According to TM, CoLa2O4 (Cmce, #64) (non-spin-polarized) (remark: doubtful: it includes the strain energy of another functional's geometry) has a total energy with respect to the ferromagnetically initialised solution of 341.9 meV per Co atom.
According to r2SCAN-L, Pb2AgLaMg (I-4m2, #119) has a volume per atom of 27.4 A^3/atom.
According to rVV10, C14H16N2O6 (P-1, #2) (at 4 GPa) (remark: doubtful) has an effective mass of electrons of 3.09 m₀.
At the HSE06 level, CoPtPd2Si5 (P3m1) (+3% uniaxial strain along [0001], other dimensions held) shows a density of states within about 0.2 eV of the Fermi energy of 0.265 states/eV per atom, a strain energy of 7.196 meV per atom and a uniaxial tensile stress (negative in compression) of 5.404 GPa.
According to SCAN+rVV10, C22H32Se4 (P-1) (remark: doubtful) has an effective mass of electrons of 5.68 m₀.
At the r2SCAN+rVV10 level, Ru5Ge2Si3 (P2/m, #10) (remark: doubtful: it includes the strain energy of another functional's geometry) shows a formation enthalpy of -0.49 eV/atom.
According to HSE06, Bi-I (under +0.75% shear between [1-100] and [11-20]) has a calculated bandgap of 0.00 eV. Experimentally, unstrained Bi (R-3m) has a smallest direct gap of 0.01 eV (0 K, L-point gap of a semimetal, indirect band overlap).
At the PBEsol level, ilmenite-type ZnSiO3 (-1% (10-10) biaxial strain) shows a calculated bandgap of 3.96 eV.
At the r²SCAN level, MnFeS3 (P21/m, #11) (remark: doubtful: it includes the strain energy of another functional's geometry) shows a formation enthalpy of -0.54 eV/atom.
According to r²SCAN, CrYO3 (Pnma, #62) (uniaxially strained by +1.6% along [100], zero transverse strain) (remark: not the ground state) has a calculated bandgap of 1.95 eV.
According to CHGNet 0.3.0 (machine-learned potential), Ag6AsPO8 (R3, #146) (-1.5% (10-10) biaxial strain) has a volume per atom of 14.5 A^3/atom.
According to PET-OMat-S+D3(BJ) (machine-learned potential), SbSc3Se6 (P21/m, #11) has a GH of 28.12 GPa, an E_Hill of 72.86 GPa, a ν (Hill average) of 0.296, a longitudinal wave velocity of the polycrystalline aggregate of 4.293 km/s, a vt (polycrystal) of 2.312 km/s and a Debye characteristic temperature from elastic data of 270.0 K.
According to optB88-vdW, AlYLaMg (P-43m, #215) has a density of states within about 0.4 eV of the Fermi energy of 0.799 states/eV per atom and an energy relative to the ordered F-43m structure of 15.77 meV per atom.
According to PBEsol, Mo4Co2Ta3 (P-3m1, #164) has a formation enthalpy of 0.15 eV/atom.
At the SevenNet-0 (machine-learned potential) level, Hg4SSe2Te (R3m, #160) (+0.75% (10-10) biaxial strain) shows a strain energy of 0.494 meV per atom and a mean biaxial stress (tension positive) of 0.337 GPa.
At the WC level, TlInF6 (R-3) (on the lattice of TlGaF6) shows an effective mass of electrons of 0.48 m₀.